DFT results

Compound  Theory  Work of interfacial separation [J/m²]  Shortest nearest-neighbour distance across the interface [Å]  ΔΦ (Cu3Au relative to Pt2Si3) [eV]
Pm-3m Cu3Au(111) on P63/mmc Pt2Si3(0001)  r²SCAN+rVV10  2.50  2.27  0.69